Within r2SCAN, Ga2Cu2La in P4/nmm is found to have a plasma energy of 4.94 eV, a Fermi velocity v_F (rms) of 5.39 ×10⁵ m/s, a ρλ of 11.7 ×10⁻¹⁶ Ω m², a minimum unscreened plasma frequency of 4.19 eV, a plasma frequency along the direction where it is highest of 5.27 eV and a ρλ product along the best axis of 10.2 ×10⁻¹⁶ Ω m².

Within r2SCAN, ZnTi4SbN2 in P-6m2 is found to have a worst-axis resistivity scaling figure of merit ρ_0 × λ of 46.7 ×10⁻¹⁶ Ω m².

Within r²SCAN+rVV10, Tl2H2Te in R-3m is found to have an E_hull of 50 meV/atom, an E_coh of 2.53 eV per atom, a calculated density of 7.43 g cm⁻³ and an energy of formation including the spin-orbit interaction of -0.117 eV per atom.

InAuSr2 in P4/mmm was studied in r2SCAN, where its Im ε_inter at ħω = 3 eV equals 5.6 and its Im ε_inter at ħω = 5 eV equals 3.7.

Sn3Eu in Pm-3m was studied in r2SCAN, where its Im ε_inter at ħω = 3 eV equals 8.9 and its Im ε_inter at ħω = 5 eV equals 5.4.

Within r2SCAN, Co6MgSbAs3 in P-6m2 is found to have an absolute value of the nuclear quadrupole coupling constant of antimony of 44.3 MHz, a maximum antimony nuclear quadrupole resonance (NQR) frequency of 13.3 MHz, an electric field gradient V_zz at As of -9.70 ×10²¹ V/m², an EFG asymmetry (As) of 0.23, an absolute value of the nuclear quadrupole coupling constant of arsenic of 72.9 MHz and a maximum arsenic nuclear quadrupole resonance (NQR) frequency of 36.8 MHz.

WBiYO6 in P-31c was studied in r2SCAN, where its average net Bader charge per Y atom equals 2.25 e, its average net Bader charge per Bi atom equals 2.08 e, its average net Bader charge per W atom equals 3.12 e and its average net Bader charge per O atom equals -1.24 e.

PuAcCs2S4 in P2/m was studied in r²SCAN+rVV10, where its E_hull equals 14 meV/atom, its E_coh equals 4.73 eV per atom, its calculated density equals 5.53 g cm⁻³ and its energy of formation including the spin-orbit interaction equals -2.047 eV per atom.